DFT results

Q: What does r2SCAN give for the (010) surface of AgRu2(P2O7)2 (P-1) (ending in PO over half a plane of O and O and, on the other side, ending in half a plane of O over O, P, 2 O, Ru, 2 O, P, O, PO, 2 O and O)?
A: The γ_avg is 1.26 J/m2 and the azimuthally averaged mean surface stress (tensile > 0) is -0.3 N/m.

Q: What does r2SCAN give for the (001) surface of TaW8Mo3 (C2/m) (ending in W2Mo over W2Mo and TaW2 and, on the other side, ending in W2Mo over TaW2)?
A: The γ_avg is 3.39 J/m2 and the azimuthally averaged mean surface stress (tensile > 0) is 4.1 N/m.

Task: estimate the r2SCAN result for the (110) surface of Mg2B24C (P-4n2, No. 118) (top layer B, then Mg and, on the other side, top layer 2 B, then 2 B and 2 B).
Answer: γ_avg 3.09 J/m2, E − E_VBM of occupied surface states 0.73 eV, onset of empty surface states below the bulk CB edge 1.38 eV and azimuthally averaged mean surface stress (tensile > 0) 0.2 N/m

Task: estimate the r2SCAN result for the (0001) surface of CaBiO3 (R3, No. 146) (top layer Bi, then 3 O and, on the other side, top layer Ca, then 3 O).
Answer: γ_avg 0.95 J/m2 and azimuthally averaged mean surface stress (tensile > 0) 0.5 N/m

Task: estimate the r2SCAN result for the (001) surface of Mn3Pt (I4/mmm, No. 139) (top layer MnPt, then 2 Mn and, on the other side, top layer 2 Mn, then MnPt).
Answer: γ_avg 1.85 J/m2 and azimuthally averaged mean surface stress (tensile > 0) 0.7 N/m

Task: estimate the r2SCAN result for the (001) surface of Ba3Mg7In4 (C2/m, No. 12) (top layer Mg, then Mg and Mg and, on the other side, top layer Mg, then Mg and BaIn).
Answer: γ_avg 0.61 J/m2 and azimuthally averaged mean surface stress (tensile > 0) 0.5 N/m

Q: What does r2SCAN give for the (001) surface of Ir3Ge (I4/mcm, No. 140) (top layer IrGe, then 2 Ir and, on the other side, top layer 2 Ir, then IrGe)?
A: The γ_avg is 2.39 J/m2 and the azimuthally averaged mean surface stress (tensile > 0) is 3.3 N/m.

Q: What does r2SCAN give for the (0001) surface of SrCa3Mg8 (R3m, No. 160) (top layer a half layer of Sr, then 3 Mg and, on the other side, top layer a half layer of Sr, then Mg)?
A: The γ_avg is 0.73 J/m2 and the azimuthally averaged mean surface stress (tensile > 0) is 0.5 N/m.

Q: What does r²SCAN+rVV10 give for the (01-18) surface of MgHgSe2 (R3m, No. 160) (top layer HgSe (out of MgHgSe2), then MgHgSe2 and, on the other side, top layer MgSe (out of MgHgSe2), then MgHgSe2)?
A: The γ_avg is 0.50 J/m2 and the azimuthally averaged mean surface stress (tensile > 0) is 0.2 N/m.

Q: What does r2SCAN give for the (110) surface of U2Co2Al (P4/mbm, No. 127) (top layer U, then 2 Al and, on the other side, top layer Co, then U2Co2)?
A: The γ_avg is 1.69 J/m2 and the azimuthally averaged mean surface stress (tensile > 0) is 1.4 N/m.

Q: What does r2SCAN give for the (010) surface of Ca2IrO4 (Cmmm) (ending in IrO2 over O and, on the other side, ending in O over 2 Ca)?
A: The γ_avg is 1.22 J/m2 and the azimuthally averaged mean surface stress (tensile > 0) is 0.8 N/m.

Q: What does r2SCAN give for the (001) surface of La2CP (P1) (ending in half a plane of La over C and, on the other side, ending in half a plane of La over P)?
A: The γ_avg is 1.00 J/m2 and the azimuthally averaged mean surface stress (tensile > 0) is 0.9 N/m.

Task: estimate the r²SCAN+rVV10 result for the (11-1) surface of Cu2HgSnTe3S (Cm) (ending in Cu over Te and, on the other side, ending in Te over Sn).
Answer: γ_avg 0.53 J/m2 and azimuthally averaged mean surface stress (tensile > 0) 0.5 N/m

Q: What does r²SCAN+rVV10 give for the (10-1) surface of Ba2CaSnS4 (P2/m) (ending in S over BaSn and, on the other side, ending in BaCaS2 over S)?
A: The γ_avg is 0.42 J/m2 and the azimuthally averaged mean surface stress (tensile > 0) is 0.8 N/m.

Task: estimate the r2SCAN result for the (100) surface of La5Ag4Zn (P4/mmm, No. 123) (top layer 5 La, then Ag4Zn and, on the other side, top layer Ag4Zn, then 5 La).
Answer: γ_avg 1.05 J/m2 and azimuthally averaged mean surface stress (tensile > 0) 0.6 N/m

Q: What does r2SCAN give for the (01-12) surface of NiGaV3Se8 (R3m) (ending in 2 Se over NiSe2 and, on the other side, ending in 4 Se over 2 V)?
A: The γ_avg is 0.29 J/m2 and the azimuthally averaged mean surface stress (tensile > 0) is 1.1 N/m.